Within r2SCAN, K2SnTe5 in I4/mcm is found to have a magnetic moment of 0.0 μB/atom.
monoclinic FrCuF3 in C2/c was studied in HSE06, where its largest atomic moment equals 0.80 μB, its magnetisation equals 0.12 T and its lead of parallel spins over the best other order equals 0.0 meV per magnetic atom.